First-principles data

Crystal  Symmetry  System  lab value  Functional  Calculated band gap Eg [eV]
Sn2PtSe6  P-31m, No. 162  +1.5% biaxial strain in the (0001) plane, other dimensions held  -  DD-RSH-CAM  1.5
Nb2GaC MAX phase  P63/mmc  +0.8% biaxial strain in the (10-10) plane  -  r²SCAN+D3(BJ)-ATM  0.0
W2Si3C5  P3m1  -  -  hybrid DFT (HSE06)  0.0
t-HfO2  -  -3.6% biaxial strain in the (001) plane, other dimensions held  unstrained HfO2 (amorphous): band gap = 5.7 eV (electron energy loss spectroscopy)  hybrid DFT (HSE06)  6.3
VPSe  Immm, No. 71  -  -  hybrid DFT (HSE06)  0.0
InGa4As5  R3m, No. 160  -  Ga0.8In0.2As (alloy, F-43m): band gap = 1.13 eV (film, 300 K, direct; epitaxial single crystal on (100) GaAs, n = 1e17-1e18 cm-3, electroreflectance)  r²SCAN+SOC  0.3
AgAuCl4  C2/c, No. 15  -  -  TASK  0.8
Mo3S4SeTe  Cm, No. 8  -  -  HSE06+D3(BJ)  1.4
Mg5S2Te3  I-4m2, No. 119  +1.8% shear strain between [110] and [001]  -  hybrid DFT (HSE06)  3.1
Hf2V4CN5  P3m1  -  -  hybrid DFT (HSE06)  0.0
Sc2AuZnSi2  P-6m2, No. 187  on the lattice of La2AuZnSi2  -  HSEsol  0.0
Ta5W  P-3m1  at 8 GPa  -  rSCAN  0.0
Rb2SnBrCl3I2  Fmm2, No. 42  -  -  GW (G0W0 from HSE06)  3.8
K2SeO3  P-3m1, No. 164  -  -  hybrid DFT (HSE06)  5.8
Sr2BiNbO6  C2/m, No. 12  -  -  optB86b-vdW  1.9
CuBiS2  Pnma  -2.4% uniaxial strain along [001], other dimensions held  unstrained CuBiS2 (Pnma): band gap = 1.65 eV  sX-LDA  1.3
MgCdGe2P4  I-4, No. 82  -  -  AM05  1.3
WTi3N4  Pmm2  -  -  DFT-LDA  0.0
BiSbS2Te  P2/m, No. 10  -  -  HSE06+D3(BJ)  1.2
BiSeBr  P21/m, No. 11  on the lattice of BiTeBr  unstrained BiSeBr (Pnma): optical gap = 1.5 eV (light polarised E parallel to c)  vdW-DF3-opt1  1.2
Ga4AlAs5  Imm2, No. 44  -  Al0.2Ga0.8As (alloy, F-43m): band gap = 1.7 eV (film, host layers of quantum well solar cell)  r²SCAN0  2.5
Ag3CuCl4  I-42m, No. 121  +3.6% biaxial strain in the (100) plane  -  DFT (r2SCAN)  0.7
B1 AlN  -  +1.6% uniaxial strain along [111], other dimensions held  unstrained AlN (phase not stated): band gap = 6.2 eV (extrapolated to 0 K, Varshni fit)  PBE0  6.5
Mo2WAl9  Fmmm, No. 69  -  -  DFT (r2SCAN)  0.0